Computed values

Calculations on Ir5Sn7 [I4mm] (+1.5% uniaxial strain along [001]) with revTPSS (remark: doubtful) yield a DOS near E_F (about ±0.4 eV) of 0.360 states/eV per atom.
Calculations on Ba2FeNbO6 (barium iron niobate) [P4/mmm] (AFM stacking of FM (100) layers) with r²SCAN yield a DOS near E_F (about ±0.4 eV) of 0.061 states/eV per atom and a maximum site-projected spin moment of 4.034 μ_B.
With r²SCAN, we obtain for Mn3SnP [R-3m] a DOS near E_F (about ±0.4 eV) of 0.452 states/eV per atom and a maximum site-projected spin moment of 3.131 μ_B.
Calculations on T2-Mo5B2Si with r²SCAN yield a DOS near E_F (about ±0.4 eV) of 0.584 states/eV per atom.
Calculations on Pd9In2Sn [P-3m1] with GGA-PBEsol (remark: doubtful) yield a DOS near E_F (about ±0.4 eV) of 0.587 states/eV per atom.
With vdW-DF, we obtain for RbAu4Al6 [P-6m2] a DOS near E_F (about ±0.4 eV) of 0.294 states/eV per atom.
Calculations on ZnMnSeTe [R-3m] (spin polarization neglected) with DFT-LDA yield a DOS near E_F (about ±0.4 eV) of 1.233 states/eV per atom.
Calculations on TiMoCo2Si2 [Pmn21] with r2SCAN+rVV10 yield a DOS near E_F (about ±0.4 eV) of 0.542 states/eV per atom.
With rSCAN, we obtain for TiMn2 Laves phase (under uniaxial strain of -1.5% in the [1-100] direction) a DOS near E_F (about ±0.4 eV) of 1.182 states/eV per atom.
With DFT-LDA, we obtain for HfZrTiN3 [P3m1] (+0.8% biaxial strain parallel to (0001)) a DOS near E_F (about ±0.4 eV) of 0.338 states/eV per atom, an E_strained − E_unstrained of 2.126 meV per atom and a direction-averaged in-plane stress σ_ip (positive for tension) of 4.114 GPa.
Calculations on Co2Ni2SnSi7 [Fmm2] with GGA-PBE yield a DOS near E_F (about ±0.4 eV) of 0.231 states/eV per atom.
With GGA-PBEsol, we obtain for TaWPt2Te8 [P2/m] a DOS near E_F (about ±0.4 eV) of 0.573 states/eV per atom.
With GGA-PBEsol, we obtain for TiNb [I41/amd] a DOS near E_F (about ±0.4 eV) of 1.612 states/eV per atom and a ΔE vs. Cmmm order of -0.146 meV per atom.
Calculations on Ca3LaGe8 [P-4m2] (+0.5% biaxial strain in the (100) plane) with r²SCAN yield a DOS near E_F (about ±0.4 eV) of 0.291 states/eV per atom, an E_strained − E_unstrained of 0.099 meV per atom and a direction-averaged in-plane stress σ_ip (positive for tension) of 0.235 GPa.
With LDA+SOC, we obtain for YGa3 [Pm-3m] a DOS near E_F (about ±0.4 eV) of 0.370 states/eV per atom.
Calculations on CrPt2CoO4 [P-1] (+1.6% biaxial strain parallel to (010)) with GGA-PBEsol yield a DOS near E_F (about ±0.4 eV) of 0.298 states/eV per atom, a maximum site-projected spin moment of 2.169 μ_B and a direction-averaged in-plane stress σ_ip (positive for tension) of 6.619 GPa.
Calculations on Nb2TiVO8 [Pmmm] (+1.5% biaxial strain parallel to (001)) with GGA-PBEsol yield a DOS near E_F (about ±0.4 eV) of 0.519 states/eV per atom, a DOS spin polarization near E_F of 47.63 %, a maximum site-projected spin moment of 1.444 μ_B, an E_strained − E_unstrained of 7.397 meV per atom and a direction-averaged in-plane stress σ_ip (positive for tension) of 7.358 GPa.
With r²SCAN, we obtain for InGaTeSe [P2/m] (under uniaxial strain of +1.6% in the [001] direction) a DOS near E_F (about ±0.4 eV) of 0.341 states/eV per atom, an E_strained − E_unstrained of 0.856 meV per atom and a σ (uniaxial, tension positive) of 0.685 GPa.
With GGA-PBE, we obtain for Zr3O [R32] a DOS near E_F (about ±0.4 eV) of 0.652 states/eV per atom and an energy per atom referenced to the R-3c structure of 0.27 meV per atom.
Calculations on AgCu2Sb [P3m1] (uniaxial ε_[11-20] = +1.5%, ε_⊥ = 0) with DFT-LDA yield a DOS near E_F (about ±0.4 eV) of 0.364 states/eV per atom.
With WC, we obtain for CoNi2B3 [C2/m] (under 3 GPa) a DOS near E_F (about ±0.4 eV) of 0.367 states/eV per atom.
With r²SCAN, we obtain for TiHf2NbO8 [P2] (under uniaxial strain of -0.75% in the [010] direction) (remark: doubtful: the average over energy may be far from the value at the Fermi level itself, and can even change the other way) a DOS near E_F (about ±0.4 eV) of 0.235 states/eV per atom and a DOS spin polarization near E_F of 81.06 %.
Calculations on WMo2N3 [P-3m1] with LAK yield a DOS near E_F (about ±0.4 eV) of 0.442 states/eV per atom.
In the lab, unstrained CaCu3Ti4O12 (perovskite-like, Im-3) shows an ordered moment of 1 μB (powder, for Cu, neutron diffraction). With GGA-PBEsol, we obtain for CaCu3Ti4O12 (calcium copper titanate) [Im-3] (-1.5% biaxial strain parallel to (111)) a DOS near E_F (about ±0.4 eV) of 0.168 states/eV per atom, a DOS spin polarization near E_F of 2.90 %, a maximum site-projected spin moment of 0.533 μ_B, an E_strained − E_unstrained of 5.675 meV per atom and a direction-averaged in-plane stress σ_ip (positive for tension) of -5.869 GPa.